{"formula": "scandium aluminate", "sg": "Pmn2_1, no. 31", "xc": "DFT-r2SCAN", "remark": "doubtful", "harmonic mean of the directional hole effective masses [mₑ]": 2.484}
{"formula": "CsZnCuSe2", "sg": "Cmme", "xc": "DFT-PBEsol", "harmonic mean of the directional hole effective masses [mₑ]": 1.028, "G_VRH [GPa]": 11.28, "Young's modulus (Voigt–Reuss–Hill average) [GPa]": 29.17, "isotropic Poisson ratio (VRH)": 0.293, "longitudinal wave velocity of the polycrystalline aggregate [km s⁻¹]": 2.701}
{"formula": "Rb2TlPO4", "sg": "Imm2, no. 44", "xc": "mTASK", "remark": "doubtful", "harmonic mean of the directional hole effective masses [mₑ]": 1.940}
{"formula": "ordered In0.2Ga0.4Al0.4N", "sg": "Imm2, no. 44", "xc": "DFT-r2SCAN", "remark": "doubtful", "harmonic mean of the directional hole effective masses [mₑ]": 0.589}
{"formula": "ordered AgAlS1.5Te0.5", "sg": "C2, no. 5", "xc": "EV93", "remark": "doubtful", "harmonic mean of the directional hole effective masses [mₑ]": 1.605}
{"formula": "ZnAgRhH6", "sg": "F-43m, no. 216", "xc": "DFT-PBEsol", "harmonic mean of the directional hole effective masses [mₑ]": 0.679}
{"formula": "ordered GaP0.8As0.2", "sg": "Imm2, no. 44", "xc": "r2SCAN+D3(BJ)", "harmonic mean of the directional hole effective masses [mₑ]": 0.252}
{"formula": "Pb7STe6", "sg": "R-3m, no. 166", "xc": "DFT-r2SCAN", "harmonic mean of the directional hole effective masses [mₑ]": 0.141}
{"formula": "ZnMoO4", "sg": "C2/c", "xc": "DFT-PBEsol", "harmonic mean of the directional hole effective masses [mₑ]": 1.741}
{"formula": "Zn3Al2S5Se", "sg": "R3, no. 146", "xc": "r2SCAN+D3(BJ)", "harmonic mean of the directional hole effective masses [mₑ]": 1.239}
{"formula": "ordered K2Si0.5Ge0.5As2", "sg": "I222, no. 23", "xc": "r2SCAN+D3(BJ)", "harmonic mean of the directional hole effective masses [mₑ]": 1.015}
{"formula": "BaLuO6I", "sg": "P312, no. 149", "xc": "PBEsol+D3(BJ)", "remark": "doubtful", "harmonic mean of the directional hole effective masses [mₑ]": 5.738}
{"formula": "ordered In0.5Ga0.125Al0.375As", "sg": "I-4m2, no. 119", "xc": "DFT-PBEsol", "harmonic mean of the directional hole effective masses [mₑ]": 0.075, "G_VRH [GPa]": 32.46, "Young's modulus (Voigt–Reuss–Hill average) [GPa]": 83.15, "second-order elastic constant C11 [GPa]": 113.5, "second-order elastic constant C12 [GPa]": 28.16}
{"formula": "La4Lu2O9", "sg": "P-3m1, no. 164", "xc": "r2SCAN+D3(BJ)-ATM", "harmonic mean of the directional hole effective masses [mₑ]": 1.987}
{"formula": "ordered SiSbTe2.5Se0.5", "sg": "P1, no. 1", "xc": "DFT-r2SCAN", "harmonic mean of the directional hole effective masses [mₑ]": 0.673}
{"formula": "PbSc2S4", "sg": "R-3m, no. 166", "xc": "r2SCAN+rVV10", "harmonic mean of the directional hole effective masses [mₑ]": 1.014}
{"formula": "Na2KPS4", "sg": "I-42m, no. 121", "xc": "DFT-r2SCAN", "harmonic mean of the directional hole effective masses [mₑ]": 1.499}
{"formula": "aluminum vanadate", "sg": "F-43m, no. 216", "xc": "DFT-PBEsol", "remark": "doubtful", "harmonic mean of the directional hole effective masses [mₑ]": 1.823}
{"formula": "Mg2CdZnO4", "sg": "R3m", "xc": "DFT (LDA)", "harmonic mean of the directional hole effective masses [mₑ]": 1.123}
{"formula": "SrAg2GeS4", "sg": "I222", "xc": "DFT-PBEsol", "remark": "doubtful: the gap is so narrow that the bands may be inverted", "harmonic mean of the directional hole effective masses [mₑ]": 0.374}
{"formula": "Mg2Cd3HgS6", "sg": "P3m1, no. 156", "xc": "mBEEF", "harmonic mean of the directional hole effective masses [mₑ]": 0.484}
{"formula": "ordered Mg2Ta0.5Nb0.5N3", "sg": "C2, no. 5", "xc": "DFT (LDA)", "harmonic mean of the directional hole effective masses [mₑ]": 0.634, "mixing energy relative to Mg2TaN3 and Mg2NbN3 in the C2/c structure [meV/atom]": 0.146}
{"formula": "NaLiCuPS4", "sg": "I-4, no. 82", "xc": "WC", "remark": "doubtful: it relaxed to a cell whose proportions differ from the given one's by over 8%", "harmonic mean of the directional hole effective masses [mₑ]": 1.375, "maximum zone-centre vibrational frequency of the computational cell [cm^-1]": 519.0}
{"formula": "magnesium metasilicate", "sg": "Ibam, no. 72", "xc": "DFT-r2SCAN", "harmonic mean of the directional hole effective masses [mₑ]": 2.144, "maximum zone-centre vibrational frequency of the computational cell [cm^-1]": 1122}
{"formula": "ordered In0.4Ga0.2Al0.4As", "sg": "I-4m2, no. 119", "xc": "DFT-PBEsol", "harmonic mean of the directional hole effective masses [mₑ]": 0.094, "G_VRH [GPa]": 33.90, "Young's modulus (Voigt–Reuss–Hill average) [GPa]": 86.51, "second-order elastic constant C11 [GPa]": 116.7, "second-order elastic constant C12 [GPa]": 27.55}
{"formula": "Ca3AtI5", "sg": "R3", "xc": "r2SCAN+D3(BJ)", "harmonic mean of the directional hole effective masses [mₑ]": 0.735, "maximum zone-centre vibrational frequency of the computational cell [cm^-1]": 205.9, "mixing energy relative to CaAt2 and CaI2 in the P-3m1 structure [meV/atom]": 0.577}
{"formula": "CsN3", "sg": "R-3m", "xc": "DFT-r2SCAN", "remark": "doubtful: two programs disagree under PBEsol", "harmonic mean of the directional hole effective masses [mₑ]": 2.467}
{"formula": "CsAuH2", "sg": "R-3m, no. 166", "xc": "DFT-PBEsol", "remark": "doubtful: it relaxed to a cell whose proportions differ from the given one's by over 8%", "harmonic mean of the directional hole effective masses [mₑ]": 1.043, "G_VRH [GPa]": 1.52, "Young's modulus (Voigt–Reuss–Hill average) [GPa]": 4.29, "second-order elastic constant C11 [GPa]": 14.99, "second-order elastic constant C12 [GPa]": 9.37}
{"formula": "RbCa2Cl5", "sg": "Immm, no. 71", "xc": "DFT-r2SCAN", "remark": "doubtful", "harmonic mean of the directional hole effective masses [mₑ]": 2.514}
{"formula": "Na2LiInBr2Cl4", "sg": "P1", "xc": "DFT (LDA)", "remark": "doubtful", "harmonic mean of the directional hole effective masses [mₑ]": 2.318}
{"formula": "BaPb2O3", "sg": "C2/c, no. 15", "xc": "BEEF-vdW", "harmonic mean of the directional hole effective masses [mₑ]": 0.762}
{"formula": "LaLuCu2O2S2", "sg": "P4mm, no. 99", "xc": "DFT-PBEsol", "harmonic mean of the directional hole effective masses [mₑ]": 0.727, "G_VRH [GPa]": 31.58, "Young's modulus (Voigt–Reuss–Hill average) [GPa]": 85.63, "second-order elastic constant C11 [GPa]": 198.5, "second-order elastic constant C12 [GPa]": 55.59}